Simulation summary

[r²SCAN on r²SCAN+rVV10 geometries] adsorbate-free Al(111), surface Al atom (bonded to 6 Al, and to Cl of the adsorbate; 0.3 Å above the adsorbate-free surface's top heavy atom) beside the adsorbed product of the step HfCl4 → HfCl3* + Cl*, θ = 0.91 nm⁻² (remark: the product may have lower forms): Bader charge on Al in the ground state = 0.84 e, q_Bader(Al) with the core hole (hole charge included) = -0.38 e
[transition-state theory on CCSD(T)//PBE0-D3(BJ)] gas-phase reaction Sn(tBu)(NMe2)3 + HF → Sn(tBu)F(NMe2)2 + HNMe2 (remark: not checked against measurements; the reactants first form a complex; the barrier from the reactants' complex may be much higher): log10(k′/s⁻¹), with k′ the pseudo-first-order rate constant at 100 Pa co-reactant and 400 °C = 6.4
[LAK on r²SCAN geometries] amorphous In-Ga-Zn oxide (In:Ga:Zn = 2:1:2), O atom (of a hydroxyl; neighbours In at 2.08 Å (which has 4 O), In at 2.15 Å (6 O); H at 0.985 Å; 0.98 Å from the defect) at interstitial H (charge +1; as a hydroxyl; nearest metals Ga at 2.4 Å, In at 2.4 Å, In at 2.7 Å, Zn at 2.8 Å and Zn at 3.0 Å) (remark: such values missed their lab check; a learned potential made the glass; the sign means little, as η is near 1): ¹⁷O QCC (C_Q) = 5.06 MHz, asymmetry parameter η of the electric field gradient tensor = 0.96
[harmonic transition-state theory on optB88-vdW//rev-vdW-DF2] the reaction CH3CH(CH2)NC(CH3)NC(CH2)CH3* → CH3C(CH2)NC(CH3)N* + CH3CHCH2* on Cu(111) (remark: the same calculation in rev-vdW-DF2 missed its lab check on barriers): log10(k_1/s⁻¹), forward step, T = 200 °C = 1.7, log10(k_1/s⁻¹), forward step, T = 300 °C = 3.8, log10(k_1/s⁻¹), forward step, T = 400 °C = 5.3, log10 of the reverse rate coefficient in s⁻¹ per surface site at 300 °C, for unit coverages of the reacting species = 4.2
[ωB97M(2)//PBE0-D3(BJ)] gas-phase reaction TeMe(OH) → TeMe + OH (remark: not checked against measurements; spin-orbit coupling is treated only roughly): BDE_298 = 264.8 kJ/mol
[DFT (r2SCAN)] amorphous indium gallium zinc oxide with an atomic ratio of In:Ga:Zn = 4:1:1, Ga atom (bonded to 4 O; 2.46 Å from the defect) at interstitial H (charge +1; as a hydroxyl; nearest metals Ga at 2.5 Å, In at 2.5 Å, In at 2.5 Å, Zn at 2.7 Å and In at 3.3 Å) (remark: such values missed their lab check; a learned potential made the glass): ⁷¹Ga QCC (C_Q) = 9.4 MHz, asymmetry parameter η of the electric field gradient tensor = 0.73
[unimolecular rate theory on CCSD(T)//PBE0-D3(BJ)] gaseous CH3C(CH2)CCH, 10 Pa partial pressure, N₂ buffer gas at 100 Pa (remark: the same calculation in ωB97M-V missed its lab check on main-group rates; faster routes may be missing): common logarithm of the upper bound to the total one-step unimolecular thermal decomposition rate in s⁻¹ at 100 °C = -34.8, common logarithm of the upper bound to the total one-step unimolecular thermal decomposition rate in s⁻¹ at 200 °C = -23.4, common logarithm of the upper bound to the total one-step unimolecular thermal decomposition rate in s⁻¹ at 300 °C = -16.0, common logarithm of the upper bound to the total one-step unimolecular thermal decomposition rate in s⁻¹ at 400 °C = -10.8, T at which k_uni,max = 0.01 s⁻¹ (upper bound, all one-step unimolecular decomposition channels) = 685 °C
[HSE06 on r²SCAN geometries] Ge in Fd-3m, Al on Ge's site at the 90° Shockley partial, Burgers vector 1/6⟨112⟩, line along ⟨110⟩, glide plane (111), core structure: glide set, with the double-period reconstruction, one defect per 16.1 Å of line (remark: the same calculation in r2SCAN missed its lab check in Si; an electronic state is unsure): segregation energy to the dislocation with E_F at VBM + 0.04 eV, sign chosen so that positive means attraction = 0.34 eV, segregation energy to the dislocation with E_F at VBM + 0.61 eV, sign chosen so that positive means attraction = 0.34 eV